First-principles data

r²SCAN gives Al₄MgSb₅ (I4̄, tetragonal) a shear modulus of 15 GPa and a Young's modulus of elasticity of 40 GPa.

r²SCAN+rVV10 predicts that Cl₄KNd (P4/nbm, tetragonal) has a calculated density of 3.34 g cm⁻³.

r²SCAN predicts that MgZn2BeO4 (I-42m) has a heat of formation of -2.23 eV/atom.

r²SCAN predicts that NiPdW (110) (Pmmn, orthorhombic) (spin polarization neglected) has an E_surf of 2.31 J/m^2.